crystal & symmetry & functional & remark & result \\
\hline
CaH4O2Br2 & C2/m & DFT-r2SCAN & doubtful & hole mass (harmonic mean over directions) 1.623 m_e \\
Al4CuCoIr2 & C222, orthorhombic & DFT-r2SCAN & - & magnetic moment 0.2 μB/atom \\